Simulation summary

bare Cu(111), reaction Ru(dmpd)2 → Ru(dmpd)* + dmpd* (Ru(dmpd)2 = bis(2,4-dimethylpentadienyl)ruthenium) at a full inhibitor layer of butanethiol (bound by BuSH → C4H9S* + ½ H2; 6.1 per nm²), less one molecule per cell,, 1.48 nm² cell by optB88-vdW//r2SCAN+rVV10 (remark: not checked against measurements; a surface atom is drawn up, over an unknown barrier; from a constrained structure, not a true saddle; its electronic state is in doubt) => transition-state energy referenced to the reactants at infinite separation 4.06 eV, barrier height measured from the adsorbed state 4.88 eV, shift of the transition-state energy by the inhibitor, inhibited less uninhibited surface, each at its best site 3.29 eV
a-SiO₂ (4.1 OH/nm²), TiI4 adsorbed on a full inhibitor layer of (dimethylamino)trimethylsilane (bound by SiMe3(NMe2) + H* → SiC3H9* + C2H7N; 2.8 per nm²), supercell area 1.45 nm², p_gas = 10 Pa by transition-state theory on HSE06-D3(BJ)//r2SCAN+rVV10 (remark: not checked against measurements; one patch of a glass that a learned potential made; the slab has a lower form; with estimated vibrations) => base-10 logarithm of the equilibrium fractional coverage of the intact adsorbate at 400 °C, without reactions -9.3
a-HfO₂ (6.7 OH/nm²), reaction [C4H9S]* + ZnEt2 → Et* + [C4H9S]ZnEt (ZnEt2 = diethylzinc) at a full inhibitor layer of butanethiol (bound by BuSH + OH* → C4H9S* + H2O; 3.3 per nm²), supercell area 1.19 nm², p_gas = 10 Pa by transition-state theory on ωB97M-V//r2SCAN+rVV10 (remark: not checked against measurements; from a constrained structure, not a true saddle; in the adsorbed product the ligand only bridges to the surface; one patch of a glass that a learned potential made; the constraint may raise the top; with estimated vibrations) => log10 of the net rate per site in s⁻¹ at 150 °C, ignoring competing reactions -5.0, log10 of the net rate per site in s⁻¹ at 250 °C, ignoring competing reactions -3.1, log10 of the net rate per site in s⁻¹ at 350 °C, ignoring competing reactions -1.9
bare TiN(100), reaction [C6H5N]H* + MoO2(acac)2 → [C6H5N]MoO2(acac)* + Hacac (MoO2(acac)2 = bis(acetylacetonato)dioxomolybdenum) at a full inhibitor layer of aniline (bound by aniline → C6H6N* + ½ H2; 4.5 per nm²), less one molecule per cell,, 1.78 nm² cell by rev-vdW-DF2//r2SCAN+rVV10 (remark: not checked against measurements) => reaction energy from the separated reactants to the adsorbed products -0.28 eV, energy of the separated products relative to the separated reactants -0.68 eV
Mo (110), bare, triisobutylaluminium adsorbed on a full inhibitor layer of aniline (bound by aniline → C6H6N* + ½ H2; 2.6 per nm²), 1.54 nm² of surface per supercell by rev-vdW-DF2//r2SCAN+rVV10 (remark: not checked against measurements) => energy change on adsorption of the intact molecule (negative if bound) -1.00 eV
W (110), bare, reaction Mo(cht)(CO)3 → C10H7MoO3* + H* (by C-H scission; Mo(cht)(CO)3 = tricarbonyl(cycloheptatriene)molybdenum) at a full inhibitor layer of butanethiol (bound by BuSH → C4H9S* + ½ H2; 6.1 per nm²), 1.48 nm² of surface per supercell by optB88-vdW//r2SCAN+rVV10 (remark: not checked against measurements; from a constrained structure, not a true saddle; the inhibitors move aside, over an unknown barrier) => transition-state energy referenced to the reactants at infinite separation 7.29 eV, shift of the transition-state energy by the inhibitor, inhibited less uninhibited surface, each at its best site 12.01 eV
a-Al₂O₃ (7.2 OH/nm²), reaction [C6H5N]H* + MoO2(acac)2 → [C6H5N]MoO2(acac)* + Hacac (MoO2(acac)2 = bis(acetylacetonato)dioxomolybdenum) at a full inhibitor layer of aniline (bound by aniline + OH* → C6H6N* + H2O; 4.5 per nm²), less one molecule per cell,, 1.11 nm² of surface per supercell by r2SCAN+rVV10 (remark: one patch of a glass that a learned potential made; the slab has a lower form) => net Bader charge of the reacting N atom at the TS -1.54 e, net Bader charge of the reacting H atom at the TS 0.59 e, net Bader charge of the reacting Mo atom at the TS 2.69 e, net Bader charge of the reacting O atom at the TS -1.21 e
bare Ru(0001), reaction C2H5S* → C2H4 + SH* at a full inhibitor layer of diethyl sulfide (bound by Et2S → C2H5S* + C2H5*; 2.5 per nm²), 1.57 nm² cell by transition-state theory on rev-vdW-DF2//r2SCAN+rVV10 (remark: r2SCAN+rVV10 missed its lab check on layers' densities and losses; the loss may only thin the layer; the reference surface relaxed to a lower form; with estimated vibrations) => log10 of the net rate per site in s⁻¹ at 150 °C, ignoring competing reactions -2.5, log10 of the net rate per site in s⁻¹ at 250 °C, ignoring competing reactions 0.5, log10 of the net rate per site in s⁻¹ at 350 °C, ignoring competing reactions 2.6, log10 of the net rate per site in s⁻¹ at 450 °C, ignoring competing reactions 4.1